Computed values

Mg2 Pt4 Si3 Ta1 [No. 115] by r2SCAN+SOC → volume 16.9 Å³/atom
As1 C1 Mo2 [No. 25] by OFR2 → volume 13.2 Å³/atom
Mo1 S6 Sn1 Ta1 [No. 156] by PET-OMat-S (machine-learned potential) (remark: doubtful: it includes the strain energy of another functional's geometry) → formation energy -0.60 eV/atom
As4 Ir1 Rh3 Zr4 [No. 215] by PET-OMAD-S+D3(BJ) (machine-learned potential) → formation energy -0.98 eV/atom
In1 S2 Sb1 [No. 160], under biaxial strain of +1.5% in the (0001) plane by r2SCAN50 → calculated smallest direct gap 2.154 eV
Co8 Nb1 Ta1 W2 [No. 156] by DFT-r2SCAN → volume 12.0 Å³/atom
Al1 Ni4 Sc2 Si3 [No. 115] by vdW-DF-C09 → density of states within about 0.2 eV of the Fermi level 0.578 states/eV per atom
In2SnGeS4 [P2/m] by DFT-r2SCAN → formation energy -0.38 eV/atom
Bi1 P3 Y4 [No. 221], pressure: 2 GPa by MS2 → reflectance at 589 nm 36.46 %, refractive index at 589 nm 3.126, extinction coefficient at 589 nm 1.630, refractive index at 193 nm 1.690, extinction coefficient at 193 nm 2.034
Cr2Hf2C3 [C2/m] by PET-OMat-S (machine-learned potential) → lowest optical phonon at the zone centre (negative if imaginary) 118.0 cm⁻¹
As1 Ga6 P4 Sb1 [No. 21] by PBEsol+D3(BJ) (remark: doubtful: it includes the strain energy of another functional's geometry) → formation energy -0.26 eV/atom
Ca1 Cu2 Se2 [No. 164] by DFT-r2SCAN → mean electron effective mass 0.14 m_e